Relaxed structures from a DFT study of Sb substituting for Si at the coincidence interface of tetragonal MoSi2(110) with Ti(0001)

They can include metastable forms and reference structures, such as a clean host or a free molecule. Learned potentials proposed many of the starting structures, and made any amorphous part.

A periodic cell (Mo24SbSi47Ti36), relaxed in r2SCAN with the first 21 atoms held:
108
Lattice="9.0347 0 0 4.4959 7.8367 0 -0.3944 -0.2284 22.7739" pbc="T T T"
Ti 10.515 4.364 19.083
Ti 2.944 1.772 19.324
Ti 8.995 6.924 19.324
Ti 9.066 1.795 19.374
Ti 4.445 4.382 19.382
Ti 7.566 4.385 19.374
Ti 12.007 6.927 19.382
Ti 5.987 1.741 19.536
Ti 5.987 6.974 19.546
Si 1.507 1.673 21.552
Si 3.768 3.001 21.553
Si 8.192 3.019 21.574
Mo 10.505 4.358 21.635
Si 3.793 5.704 21.577
Si 8.194 5.726 21.552
Si 10.471 7.027 21.553
Mo 8.253 0.445 21.748
Mo 5.99 4.352 21.748
Mo 3.745 0.443 21.766
Si 5.981 1.738 21.974
Si 6.003 6.984 21.979
Si 9.787 3.942 1.079
Si 12.014 5.232 1.079
Si 3.04 0.034 1.234
Si 7.527 0.01 1.153
Si 5.239 1.308 1.234
Si 9.781 1.329 1.153
Mo 3.002 2.632 1.152
Mo 7.544 2.643 1.21
Si 5.252 3.939 1.153
Si 7.517 5.237 1.153
Mo 5.226 6.533 1.208
Mo 9.77 6.545 1.152
Mo 4.14 0.671 3.445
Mo 8.655 0.669 3.436
Si 1.884 1.99 3.417
Si 6.412 1.987 3.446
Si 4.114 3.281 3.417
Si 8.645 3.28 3.439
Mo 6.385 4.588 3.436
Mo 10.901 4.587 3.414
Si 4.12 5.892 3.427
Si 8.657 5.894 3.417
Si 6.365 7.193 3.436
Si 10.887 7.187 3.416
Si 3.026 0.025 5.682
Si 7.538 0.03 5.704
Si 0.733 1.321 5.704
Si 5.268 1.324 5.686
Mo 3.004 2.628 5.682
Mo 7.521 2.629 5.698
Si 5.275 3.936 5.704
Si 9.781 3.938 5.671
Si 2.976 5.229 5.668
Si 7.505 5.228 5.703
Mo 5.251 6.547 5.669
Mo 9.768 6.547 5.681
Mo 4.158 0.681 7.904
Mo 10.895 4.582 7.898
Si 4.159 5.914 7.863
Si 6.349 7.183 7.883
Mo 8.654 0.676 7.968
Si 1.876 1.981 7.972
Si 6.397 1.978 8.032
Si 4.14 3.277 7.97
Si 8.607 3.257 7.982
Mo 6.391 4.583 7.968
Si 8.646 5.89 7.972
Si 10.897 7.21 7.97
Si 2.997 0.008 9.912
Si 3.076 5.286 9.896
Mo 5.242 6.541 10.127
Mo 3.041 2.606 10.156
Mo 9.768 6.59 10.156
Si 5.194 1.28 10.349
Mo 7.448 2.586 10.256
Si 7.553 -0.031 10.371
Si 0.837 1.176 10.413
Si 5.231 3.979 10.371
Si 7.431 5.39 10.413
Sb 9.805 3.951 10.484
Ti 3.046 0.038 12.357
Ti 3.032 5.262 12.35
Ti -0.009 0.063 12.63
Ti 6.031 0.081 12.56
Ti 4.569 2.604 12.56
Ti 6.043 5.212 12.63
Ti 1.489 2.505 12.698
Ti 8.908 5.296 12.698
Ti 7.56 2.652 12.818
Ti 10.578 4.401 14.749
Ti 3.053 1.668 14.806
Ti 4.442 4.38 14.785
Ti 12.005 6.924 14.785
Ti 6.077 7.026 14.799
Ti 8.958 7.069 14.806
Ti 8.98 1.726 14.927
Ti 6.01 1.754 14.886
Ti 7.463 4.344 14.926
Ti 1.508 2.618 17.039
Ti 3.017 5.254 17.049
Ti 9.014 5.257 17.039
Ti 2.941 -0.023 17.129
Ti 6.034 0.047 17.147
Ti 4.542 2.625 17.147
Ti 0.041 -0.041 17.158
Ti 7.466 2.598 17.215
Ti 5.979 5.307 17.158

A periodic cell (Mo24SbSi47Ti36), relaxed in r2SCAN with the first 21 atoms held:
108
Lattice="9.0347 0 0 4.4959 7.8367 0 -0.3944 -0.2284 22.7739" pbc="T T T"
Ti 10.515 4.364 19.083
Ti 2.944 1.772 19.324
Ti 8.995 6.924 19.324
Ti 9.066 1.795 19.374
Ti 4.445 4.382 19.382
Ti 7.566 4.385 19.374
Ti 12.007 6.927 19.382
Ti 5.987 1.741 19.536
Ti 5.987 6.974 19.546
Si 1.507 1.673 21.552
Si 3.768 3.001 21.553
Si 8.192 3.019 21.574
Mo 10.505 4.358 21.635
Si 3.793 5.704 21.577
Si 8.194 5.726 21.552
Si 10.471 7.027 21.553
Mo 8.253 0.445 21.748
Mo 5.99 4.352 21.748
Mo 3.745 0.443 21.766
Si 5.981 1.738 21.974
Si 6.003 6.984 21.979
Si 9.786 3.942 1.079
Si 12.014 5.233 1.079
Si 3.039 0.035 1.235
Si 7.526 0.011 1.152
Si 5.239 1.309 1.235
Si 9.78 1.33 1.153
Mo 3.001 2.632 1.151
Mo 7.543 2.644 1.21
Si 5.251 3.939 1.152
Si 7.516 5.237 1.152
Mo 5.225 6.534 1.208
Mo 9.769 6.546 1.15
Mo 4.139 0.672 3.444
Mo 8.654 0.67 3.434
Si 1.882 1.991 3.414
Si 6.412 1.989 3.45
Si 4.112 3.282 3.415
Si 8.643 3.281 3.44
Mo 6.382 4.59 3.433
Mo 10.898 4.588 3.413
Si 4.117 5.893 3.426
Si 8.654 5.895 3.41
Si 6.362 7.193 3.438
Si 10.885 7.188 3.414
Si 3.023 0.027 5.681
Si 7.537 0.034 5.698
Si 0.731 1.326 5.699
Si 5.267 1.329 5.688
Mo 3.002 2.63 5.679
Mo 7.521 2.631 5.699
Si 5.273 3.938 5.702
Si 9.775 3.937 5.672
Si 2.974 5.229 5.666
Si 7.5 5.226 5.698
Mo 5.245 6.548 5.669
Mo 9.764 6.548 5.676
Mo 4.158 0.686 7.91
Mo 8.658 0.68 7.948
Mo 10.877 4.579 7.905
Si 4.148 5.915 7.889
Si 6.345 7.184 7.875
Si 10.867 7.196 7.919
Si 1.868 1.982 7.964
Si 6.406 1.994 8.049
Si 4.136 3.277 7.957
Si 8.635 3.277 8.036
Mo 6.38 4.587 7.953
Si 8.633 5.88 7.96
Si 2.998 -0.033 9.904
Si 3.039 5.15 9.917
Mo 2.999 2.639 10.146
Mo 5.295 6.523 10.128
Mo 9.733 6.526 10.147
Mo 7.524 2.715 10.262
Si 9.828 3.97 10.345
Si 0.92 1.261 10.415
Si 5.094 1.285 10.387
Si 5.246 3.975 10.361
Si 7.495 5.319 10.368
Sb 7.544 -0.013 10.493
Ti 3.019 0.001 12.351
Ti 3.004 5.214 12.367
Ti 1.435 2.611 12.584
Ti 4.558 2.618 12.577
Ti 6.068 5.192 12.599
Ti 8.949 5.179 12.565
Ti 0.111 0.059 12.716
Ti 5.902 0.052 12.677
Ti 7.53 2.546 12.822
Ti 3.01 1.65 14.746
Ti 10.58 4.407 14.742
Ti 4.449 4.389 14.786
Ti 12.009 6.945 14.794
Ti 6.073 6.974 14.843
Ti 8.914 6.99 14.804
Ti 5.978 1.759 14.915
Ti 9.013 1.755 14.926
Ti 7.482 4.324 14.881
Ti 1.523 2.614 17.037
Ti 8.996 5.237 17.039
Ti 2.951 -0.002 17.125
Ti 4.515 2.622 17.146
Ti 3.027 5.276 17.05
Ti 0.037 -0.039 17.165
Ti 6.033 0.029 17.153
Ti 7.465 2.604 17.212
Ti 6.001 5.287 17.159

A periodic cell (Mo24SbSi47Ti36), relaxed in r2SCAN with the first 21 atoms held:
108
Lattice="9.0347 0 0 4.4959 7.8367 0 -0.3944 -0.2284 22.7739" pbc="T T T"
Ti 10.515 4.364 19.083
Ti 2.944 1.772 19.324
Ti 8.995 6.924 19.324
Ti 9.066 1.795 19.374
Ti 4.445 4.382 19.382
Ti 7.566 4.385 19.374
Ti 12.007 6.927 19.382
Ti 5.987 1.741 19.536
Ti 5.987 6.974 19.546
Si 1.507 1.673 21.552
Si 3.768 3.001 21.553
Si 8.192 3.019 21.574
Mo 10.505 4.358 21.635
Si 3.793 5.704 21.577
Si 8.194 5.726 21.552
Si 10.471 7.027 21.553
Mo 8.253 0.445 21.748
Mo 5.99 4.352 21.748
Mo 3.745 0.443 21.766
Si 5.981 1.738 21.974
Si 6.003 6.984 21.979
Si 9.786 3.941 1.078
Si 12.013 5.231 1.079
Si 3.039 0.034 1.235
Si 7.526 0.009 1.152
Si 5.238 1.308 1.235
Si 9.779 1.328 1.153
Mo 3 2.631 1.152
Mo 7.543 2.642 1.21
Si 5.25 3.938 1.152
Si 7.516 5.236 1.153
Mo 5.225 6.532 1.208
Mo 9.768 6.545 1.152
Mo 4.137 0.669 3.445
Mo 8.652 0.667 3.435
Si 1.881 1.988 3.416
Si 6.41 1.986 3.449
Si 4.111 3.279 3.416
Si 8.644 3.28 3.434
Mo 6.382 4.587 3.435
Mo 10.898 4.585 3.413
Si 4.115 5.889 3.425
Si 8.654 5.893 3.416
Si 6.36 7.19 3.437
Si 10.883 7.185 3.416
Si 3.02 0.022 5.679
Si 7.533 0.026 5.702
Si 0.726 1.32 5.703
Si 5.262 1.321 5.684
Mo 3 2.625 5.681
Mo 7.522 2.63 5.696
Si 5.269 3.935 5.702
Si 9.776 3.935 5.672
Si 2.97 5.226 5.667
Si 7.5 5.224 5.703
Mo 5.241 6.542 5.669
Mo 9.764 6.546 5.681
Mo 4.141 0.671 7.902
Mo 10.877 4.573 7.902
Si 4.144 5.906 7.883
Si 6.335 7.175 7.863
Mo 8.645 0.669 7.966
Si 1.863 1.978 7.97
Si 6.434 2 7.973
Si 4.126 3.276 7.971
Si 8.642 3.278 8.029
Mo 6.381 4.579 7.966
Si 8.636 5.881 7.969
Si 10.889 7.198 7.971
Si 2.921 -0.037 9.899
Si 2.999 5.242 9.918
Mo 5.252 6.547 10.127
Mo 2.962 2.666 10.157
Mo 9.78 6.492 10.156
Mo 7.588 2.667 10.253
Si 9.831 3.966 10.341
Si 0.789 1.269 10.371
Si 5.186 4.071 10.413
Si 7.488 5.302 10.371
Si 12.106 7.721 10.413
Sb 5.231 1.302 10.452
Ti 2.994 0.007 12.353
Ti 3.03 5.26 12.371
Ti 0.015 0.066 12.628
Ti 1.415 2.594 12.562
Ti 6.058 5.231 12.628
Ti 8.949 5.187 12.562
Ti 6.075 -0.018 12.683
Ti 4.505 2.692 12.683
Ti 7.5 2.618 12.808
Ti 10.594 4.409 14.711
Ti 2.983 1.67 14.781
Ti 4.468 4.412 14.826
Ti 12.044 6.931 14.826
Ti 6.063 7.018 14.812
Ti 8.927 7.008 14.781
Ti 5.987 1.741 14.91
Ti 8.988 1.749 14.893
Ti 7.488 4.34 14.892
Ti 1.502 2.622 17.033
Ti 9.015 5.249 17.032
Ti 2.958 -0.013 17.12
Ti 3.022 5.257 17.059
Ti 0.053 -0.026 17.16
Ti 6.023 0.039 17.156
Ti 4.529 2.619 17.156
Ti 7.464 2.596 17.206
Ti 5.997 5.31 17.161

A periodic cell (Mo24SbSi47Ti36), relaxed in r2SCAN with the first 21 atoms held:
108
Lattice="9.0347 0 0 4.4959 7.8367 0 -0.3944 -0.2284 22.7739" pbc="T T T"
Ti 10.515 4.364 19.083
Ti 2.944 1.772 19.324
Ti 8.995 6.924 19.324
Ti 9.066 1.795 19.374
Ti 4.445 4.382 19.382
Ti 7.566 4.385 19.374
Ti 12.007 6.927 19.382
Ti 5.987 1.741 19.536
Ti 5.987 6.974 19.546
Si 1.507 1.673 21.552
Si 3.768 3.001 21.553
Si 8.192 3.019 21.574
Mo 10.505 4.358 21.635
Si 3.793 5.704 21.577
Si 8.194 5.726 21.552
Si 10.471 7.027 21.553
Mo 8.253 0.445 21.748
Mo 5.99 4.352 21.748
Mo 3.745 0.443 21.766
Si 5.981 1.738 21.974
Si 6.003 6.984 21.979
Si 9.787 3.941 1.079
Si 12.015 5.232 1.079
Si 3.041 0.034 1.235
Si 7.527 0.01 1.152
Si 5.24 1.307 1.235
Si 9.781 1.329 1.153
Mo 3.002 2.631 1.151
Mo 7.545 2.642 1.21
Si 5.253 3.938 1.151
Si 7.518 5.236 1.152
Mo 5.226 6.533 1.208
Mo 9.77 6.545 1.151
Mo 4.141 0.67 3.445
Mo 8.655 0.668 3.434
Si 1.884 1.989 3.414
Si 4.116 3.281 3.41
Si 8.645 3.279 3.44
Mo 6.386 4.588 3.434
Mo 10.901 4.585 3.414
Si 4.12 5.891 3.428
Si 8.658 5.893 3.415
Si 6.364 7.191 3.437
Si 10.886 7.185 3.414
Si 6.414 1.987 3.45
Si 3.026 0.021 5.681
Si 7.534 0.027 5.699
Si 0.728 1.319 5.698
Si 5.271 1.323 5.687
Mo 3.007 2.628 5.676
Mo 7.525 2.628 5.7
Si 5.278 3.936 5.699
Si 9.778 3.937 5.675
Si 2.975 5.228 5.668
Si 7.504 5.224 5.701
Mo 5.249 6.545 5.67
Mo 9.768 6.546 5.681
Mo 4.159 0.682 7.91
Mo 8.645 0.666 7.947
Si 1.899 1.997 7.915
Mo 10.88 4.574 7.91
Si 4.15 5.907 7.877
Si 6.347 7.181 7.89
Si 6.407 1.98 8.036
Si 4.148 3.278 7.96
Si 8.631 3.277 8.046
Mo 6.39 4.584 7.955
Si 8.645 5.881 7.957
Si 10.897 7.204 7.967
Si 3.072 -0.091 9.919
Si 3.044 5.221 9.915
Mo 5.249 6.485 10.132
Mo 9.776 6.541 10.149
Mo 3.042 2.666 10.15
Si 5.201 1.284 10.344
Mo 7.456 2.657 10.26
Si 5.224 3.975 10.355
Si 9.888 4.054 10.401
Si 7.491 5.275 10.367
Si 11.994 7.689 10.42
Sb 0.785 1.285 10.467
Ti 3.042 0.027 12.366
Ti 2.962 5.268 12.37
Ti 6.009 0.073 12.58
Ti 4.561 2.598 12.553
Ti 6.061 5.203 12.596
Ti 8.942 5.2 12.592
Ti -0.052 -0.01 12.717
Ti 1.484 2.679 12.697
Ti 7.528 2.604 12.819
Ti 3.031 1.668 14.791
Ti 4.428 4.394 14.751
Ti 10.556 4.44 14.787
Ti 11.974 6.945 14.832
Ti 6.061 6.992 14.827
Ti 8.933 7.027 14.764
Ti 8.997 1.739 14.915
Ti 5.987 1.752 14.893
Ti 7.477 4.34 14.895
Ti 1.502 2.61 17.043
Ti 8.996 5.272 17.043
Ti 2.955 -0.021 17.122
Ti 6.004 0.037 17.148
Ti 4.531 2.643 17.143
Ti 3.041 5.256 17.059
Ti 0.047 -0.024 17.169
Ti 7.476 2.591 17.207
Ti 5.978 5.293 17.155

A periodic cell (Mo24SbSi47Ti36), relaxed in r2SCAN with the first 21 atoms held:
108
Lattice="9.0347 0 0 4.4959 7.8367 0 -0.3944 -0.2284 22.7739" pbc="T T T"
Ti 10.515 4.364 19.083
Ti 2.944 1.772 19.324
Ti 8.995 6.924 19.324
Ti 9.066 1.795 19.374
Ti 4.445 4.382 19.382
Ti 7.566 4.385 19.374
Ti 12.007 6.927 19.382
Ti 5.987 1.741 19.536
Ti 5.987 6.974 19.546
Si 1.507 1.673 21.552
Si 3.768 3.001 21.553
Si 8.192 3.019 21.574
Mo 10.505 4.358 21.635
Si 3.793 5.704 21.577
Si 8.194 5.726 21.552
Si 10.471 7.027 21.553
Mo 8.253 0.445 21.748
Mo 5.99 4.352 21.748
Mo 3.745 0.443 21.766
Si 5.981 1.738 21.974
Si 6.003 6.984 21.979
Si 9.787 3.942 1.076
Si 12.016 5.234 1.073
Si 3.04 0.035 1.234
Si 7.527 0.011 1.151
Si 5.238 1.308 1.233
Si 9.78 1.329 1.151
Mo 3.002 2.632 1.153
Mo 7.543 2.643 1.21
Si 5.252 3.939 1.151
Si 7.517 5.237 1.151
Mo 5.227 6.534 1.208
Mo 9.77 6.545 1.153
Mo 4.138 0.671 3.446
Mo 8.654 0.669 3.436
Si 1.885 1.988 3.414
Si 6.408 1.986 3.444
Si 4.115 3.281 3.413
Si 8.64 3.279 3.43
Mo 6.384 4.589 3.436
Mo 10.905 4.59 3.409
Si 4.121 5.894 3.427
Si 8.656 5.898 3.413
Si 6.362 7.192 3.437
Si 10.887 7.188 3.413
Si 9.808 3.955 5.611
Si 3.023 0.025 5.679
Si 7.533 0.03 5.706
Si 0.729 1.315 5.701
Si 5.267 1.325 5.687
Mo 3.003 2.626 5.686
Mo 7.509 2.624 5.682
Si 5.271 3.935 5.706
Si 2.984 5.236 5.668
Si 7.496 5.231 5.701
Mo 5.249 6.547 5.674
Mo 9.764 6.55 5.686
Mo 4.159 0.683 7.922
Mo 10.934 4.608 7.901
Si 4.143 5.907 7.891
Si 6.332 7.175 7.901
Mo 8.645 0.629 7.975
Si 1.954 1.923 7.974
Si 4.127 3.296 7.985
Mo 6.344 4.601 7.975
Si 8.633 5.991 7.974
Si 10.905 7.193 7.985
Si 6.34 1.947 8.086
Sb 8.666 3.294 8.105
Si 2.979 0 9.94
Si 3.027 5.261 9.937
Mo 2.995 2.636 10.17
Mo 5.245 6.545 10.153
Mo 9.769 6.539 10.17
Si 7.547 -0.053 10.391
Si 0.812 1.248 10.426
Si 5.17 1.269 10.38
Mo 7.452 2.591 10.353
Si 5.207 3.989 10.391
Si 7.479 5.336 10.426
Si 9.941 4.033 10.545
Ti 3.029 0.03 12.373
Ti 2.992 5.24 12.381
Ti -0.009 0.064 12.625
Ti 6.027 0.086 12.57
Ti 1.433 2.574 12.624
Ti 4.569 2.601 12.569
Ti 6.043 5.213 12.626
Ti 8.938 5.214 12.624
Ti 7.534 2.638 12.887
Ti 3.02 1.681 14.781
Ti 4.454 4.371 14.79
Ti 10.556 4.389 14.768
Ti 12.002 6.94 14.79
Ti 6.05 7.011 14.818
Ti 8.953 7.035 14.782
Ti 5.969 1.732 14.908
Ti 9.012 1.716 14.924
Ti 7.469 4.379 14.923
Ti 1.512 2.608 17.047
Ti 3.027 5.26 17.049
Ti 9.008 5.266 17.047
Ti 2.953 -0.016 17.115
Ti 0.039 -0.036 17.166
Ti 6.027 0.034 17.152
Ti 4.526 2.626 17.152
Ti 7.47 2.6 17.204
Ti 5.981 5.303 17.167

A periodic cell (Mo24SbSi47Ti36), relaxed in r2SCAN with the first 21 atoms held:
108
Lattice="9.0347 0 0 4.4959 7.8367 0 -0.3944 -0.2284 22.7739" pbc="T T T"
Ti 10.515 4.364 19.083
Ti 2.944 1.772 19.324
Ti 8.995 6.924 19.324
Ti 9.066 1.795 19.374
Ti 4.445 4.382 19.382
Ti 7.566 4.385 19.374
Ti 12.007 6.927 19.382
Ti 5.987 1.741 19.536
Ti 5.987 6.974 19.546
Si 1.507 1.673 21.552
Si 3.768 3.001 21.553
Si 8.192 3.019 21.574
Mo 10.505 4.358 21.635
Si 3.793 5.704 21.577
Si 8.194 5.726 21.552
Si 10.471 7.027 21.553
Mo 8.253 0.445 21.748
Mo 5.99 4.352 21.748
Mo 3.745 0.443 21.766
Si 5.981 1.738 21.974
Si 6.003 6.984 21.979
Si 9.788 3.942 1.077
Si 12.014 5.232 1.078
Si 3.038 0.033 1.229
Si 7.527 0.009 1.151
Si 5.238 1.307 1.232
Si 9.78 1.328 1.152
Mo 3.002 2.631 1.153
Mo 7.545 2.643 1.21
Si 5.252 3.938 1.151
Si 7.517 5.236 1.151
Mo 5.225 6.532 1.208
Mo 9.77 6.545 1.153
Mo 4.135 0.667 3.439
Mo 8.655 0.668 3.437
Si 1.882 1.989 3.413
Si 6.418 1.989 3.44
Si 4.112 3.281 3.413
Si 8.65 3.282 3.434
Mo 6.385 4.588 3.436
Mo 10.902 4.586 3.416
Si 4.12 5.891 3.427
Si 8.656 5.892 3.413
Si 6.361 7.189 3.436
Si 10.887 7.183 3.413
Si 5.239 1.305 5.624
Si 3.015 0.017 5.681
Si 7.545 0.024 5.701
Si 0.734 1.322 5.706
Mo 3.004 2.629 5.686
Mo 7.537 2.636 5.682
Si 5.275 3.942 5.701
Si 9.78 3.935 5.674
Si 2.976 5.227 5.665
Si 7.507 5.226 5.705
Mo 5.247 6.542 5.674
Mo 9.771 6.544 5.686
Mo 4.107 0.648 7.905
Mo 10.88 4.571 7.922
Si 4.163 5.914 7.902
Si 6.353 7.181 7.891
Mo 8.695 0.651 7.975
Si 1.878 1.959 7.984
Si 4.052 3.333 7.974
Mo 6.392 4.626 7.974
Si 8.631 5.899 7.984
Si 10.905 7.101 7.974
Sb 6.378 1.964 8.102
Si 8.703 3.31 8.086
Si 2.972 -0.011 9.934
Si 3.02 5.251 9.948
Mo 3.009 2.636 10.169
Mo 5.252 6.543 10.153
Mo 9.782 6.542 10.169
Si 7.566 -0.061 10.428
Si 0.816 1.258 10.391
Mo 7.589 2.665 10.353
Si 5.214 4 10.427
Si 9.861 3.98 10.384
Si 7.496 5.325 10.391
Si 5.09 1.216 10.518
Ti 3.035 0.027 12.37
Ti 3.014 5.248 12.388
Ti 0.014 0.071 12.623
Ti 6.041 0.056 12.611
Ti 1.42 2.594 12.576
Ti 4.556 2.621 12.609
Ti 6.066 5.22 12.623
Ti 8.954 5.184 12.576
Ti 7.499 2.611 12.884
Ti 10.574 4.393 14.741
Ti 3.002 1.682 14.778
Ti 4.474 4.382 14.805
Ti 12.023 6.947 14.805
Ti 6.051 7.007 14.822
Ti 8.948 7.014 14.778
Ti 5.964 1.726 14.922
Ti 9.02 1.725 14.912
Ti 7.485 4.374 14.912
Ti 1.512 2.614 17.043
Ti 3.03 5.26 17.05
Ti 9.014 5.26 17.042
Ti 2.959 -0.013 17.113
Ti 0.047 -0.032 17.167
Ti 6.027 0.031 17.157
Ti 4.524 2.624 17.157
Ti 7.47 2.6 17.202
Ti 5.992 5.304 17.168

A periodic cell (Mo24SbSi47Ti36), relaxed in r2SCAN with the first 21 atoms held:
108
Lattice="9.0347 0 0 4.4959 7.8367 0 -0.3944 -0.2284 22.7739" pbc="T T T"
Ti 10.515 4.364 19.083
Ti 2.944 1.772 19.324
Ti 8.995 6.924 19.324
Ti 9.066 1.795 19.374
Ti 4.445 4.382 19.382
Ti 7.566 4.385 19.374
Ti 12.007 6.927 19.382
Ti 5.987 1.741 19.536
Ti 5.987 6.974 19.546
Si 1.507 1.673 21.552
Si 3.768 3.001 21.553
Si 8.192 3.019 21.574
Mo 10.505 4.358 21.635
Si 3.793 5.704 21.577
Si 8.194 5.726 21.552
Si 10.471 7.027 21.553
Mo 8.253 0.445 21.748
Mo 5.99 4.352 21.748
Mo 3.745 0.443 21.766
Si 5.981 1.738 21.974
Si 6.003 6.984 21.979
Si 9.787 3.942 1.078
Si 12.014 5.232 1.077
Si 3.04 0.035 1.234
Si 7.527 0.011 1.151
Si 5.239 1.308 1.234
Si 9.78 1.329 1.151
Mo 3.001 2.632 1.153
Mo 7.544 2.643 1.211
Si 5.252 3.939 1.151
Si 7.517 5.237 1.151
Mo 5.226 6.534 1.209
Mo 9.77 6.546 1.153
Mo 4.139 0.672 3.447
Mo 8.654 0.669 3.436
Si 1.883 1.991 3.414
Si 6.412 1.988 3.448
Si 4.112 3.281 3.412
Si 8.645 3.282 3.436
Mo 6.384 4.589 3.436
Mo 10.899 4.587 3.415
Si 4.117 5.892 3.423
Si 8.657 5.895 3.414
Si 6.362 7.192 3.436
Si 10.884 7.187 3.412
Si 3.026 0.027 5.678
Si 7.535 0.03 5.691
Si 0.73 1.323 5.699
Si 5.268 1.326 5.691
Mo 3.003 2.629 5.683
Mo 7.523 2.632 5.7
Si 5.271 3.937 5.691
Si 9.78 3.939 5.673
Si 2.972 5.229 5.666
Si 7.502 5.228 5.699
Mo 5.243 6.544 5.671
Mo 9.767 6.549 5.683
Mo 4.169 0.69 7.912
Mo 10.88 4.577 7.913
Si 4.136 5.904 7.882
Si 6.335 7.177 7.863
Mo 8.653 0.673 7.962
Si 1.873 1.987 7.958
Si 6.412 1.989 8.009
Si 4.135 3.283 7.962
Si 8.637 3.278 8.021
Mo 6.386 4.588 7.962
Si 8.648 5.889 7.958
Si 10.897 7.206 7.963
Si 3.011 5.252 9.95
Mo 5.2 6.519 10.139
Sb 3.004 0.016 10.188
Mo 3.003 2.689 10.155
Mo 9.818 6.521 10.155
Si 0.659 1.338 10.303
Si 5.337 1.365 10.278
Mo 7.519 2.63 10.258
Si 9.846 3.978 10.331
Si 7.481 5.16 10.304
Si 7.553 -0.07 10.368
Si 5.194 4.003 10.368
Ti 3.001 5.245 12.418
Ti 6.023 0.071 12.52
Ti 1.414 2.605 12.52
Ti 4.556 2.603 12.52
Ti 8.957 5.181 12.521
Ti -0.008 0.069 12.578
Ti 6.049 5.209 12.578
Ti 3.001 0.006 12.757
Ti 7.509 2.622 12.85
Ti 10.506 4.357 14.728
Ti 3.006 1.81 14.823
Ti 4.515 4.335 14.781
Ti 9.061 6.957 14.824
Ti 12.002 7.011 14.781
Ti 5.918 1.701 14.868
Ti 9.073 1.698 14.868
Ti 7.485 4.44 14.868
Ti 5.926 6.939 14.875
Ti 3.023 5.258 17.014
Ti 2.946 -0.02 17.119
Ti 1.499 2.615 17.057
Ti 9.008 5.25 17.056
Ti 0.036 -0.027 17.179
Ti 6.029 0.044 17.162
Ti 4.535 2.622 17.162
Ti 7.474 2.602 17.157
Ti 5.987 5.295 17.18

A periodic cell (Mo24SbSi47Ti36), relaxed in r2SCAN with the first 21 atoms held:
108
Lattice="9.0347 0 0 4.4959 7.8367 0 -0.3944 -0.2284 22.7739" pbc="T T T"
Ti 10.515 4.364 19.083
Ti 2.944 1.772 19.324
Ti 8.995 6.924 19.324
Ti 9.066 1.795 19.374
Ti 4.445 4.382 19.382
Ti 7.566 4.385 19.374
Ti 12.007 6.927 19.382
Ti 5.987 1.741 19.536
Ti 5.987 6.974 19.546
Si 1.507 1.673 21.552
Si 3.768 3.001 21.553
Si 8.192 3.019 21.574
Mo 10.505 4.358 21.635
Si 3.793 5.704 21.577
Si 8.194 5.726 21.552
Si 10.471 7.027 21.553
Mo 8.253 0.445 21.748
Mo 5.99 4.352 21.748
Mo 3.745 0.443 21.766
Si 5.981 1.738 21.974
Si 6.003 6.984 21.979
Si 7.525 0.009 1.15
Mo 3 2.631 1.148
Si 5.25 3.937 1.149
Si 9.785 3.941 1.076
Si 12.013 5.232 1.075
Mo 9.768 6.545 1.148
Si 3.038 0.033 1.232
Si 5.237 1.307 1.232
Si 9.779 1.328 1.15
Mo 7.542 2.642 1.207
Si 7.516 5.236 1.15
Mo 5.224 6.532 1.205
Mo 4.136 0.669 3.439
Mo 8.65 0.668 3.432
Si 1.881 1.988 3.41
Si 6.407 1.984 3.438
Si 4.109 3.279 3.414
Si 8.64 3.278 3.432
Mo 6.381 4.585 3.432
Mo 10.897 4.585 3.403
Si 4.116 5.891 3.418
Si 8.653 5.893 3.41
Si 6.361 7.191 3.433
Si 10.882 7.184 3.414
Si 2.974 5.229 5.649
Si 3.02 0.023 5.677
Si 7.532 0.023 5.697
Si 0.731 1.317 5.693
Si 5.26 1.32 5.679
Mo 2.997 2.622 5.675
Mo 7.518 2.628 5.696
Si 5.266 3.937 5.697
Si 9.772 3.934 5.651
Si 7.499 5.23 5.693
Mo 5.247 6.545 5.661
Mo 9.759 6.546 5.675
Mo 10.902 4.588 7.844
Mo 4.148 0.676 7.901
Si 4.135 5.902 7.869
Si 6.344 7.181 7.868
Mo 8.636 0.658 7.963
Si 1.854 1.993 7.99
Si 6.383 1.97 8.03
Si 8.588 3.248 7.954
Si 4.131 3.269 7.956
Mo 6.366 4.578 7.963
Si 8.644 5.867 7.99
Si 10.884 7.208 7.956
Si 2.977 -0.003 9.904
Si 2.977 5.231 9.91
Mo 5.24 6.541 10.118
Mo 3.006 2.625 10.18
Ti 9.754 3.923 10.205
Mo 9.766 6.553 10.18
Si 7.561 -0.068 10.325
Si 5.157 1.26 10.331
Mo 7.472 2.602 10.265
Si 5.201 4.006 10.324
Si 0.82 1.245 10.386
Si 7.481 5.342 10.385
Ti 2.989 0.005 12.335
Ti 2.986 5.238 12.354
Ti 6.101 0.171 12.533
Ti 4.681 2.622 12.531
Ti -0.011 0.034 12.584
Ti 1.55 2.577 12.621
Ti 6.017 5.225 12.584
Ti 9 5.313 12.619
Sb 7.674 2.718 12.914
Ti 3.088 1.699 14.784
Ti 4.41 4.406 14.783
Ti 10.606 4.419 14.775
Ti 12.012 6.886 14.784
Ti 6.054 7.014 14.813
Ti 9.004 7.083 14.785
Ti 6.005 1.754 14.938
Ti 9.017 1.6 14.99
Ti 7.372 4.44 14.989
Ti 1.545 2.619 17.026
Ti 9.033 5.288 17.026
Ti 2.964 -0.01 17.099
Ti 3.025 5.259 17.071
Ti 0.054 -0.062 17.186
Ti 6.062 0.057 17.154
Ti 4.564 2.644 17.154
Ti 7.492 2.613 17.202
Ti 5.965 5.329 17.186
